DFT results

the (11-23)[1-100] symmetric tilt grain boundary in hcp Os; r²SCAN; minimum Os-Os distance 2.48 Å